DFT results

| Crystal | Symmetry | Functional | Electronic permittivity | Refractive index | Birefringence | Reflectance below the gap | Electronic polarisability [Å³ per formula unit] |
|---|---|---|---|---|---|---|---|
| GeO16Sn7 | Immm | HSE06 hybrid DFT | 3.94 | 1.98 | 0.094 | 0.109 | 33.3 |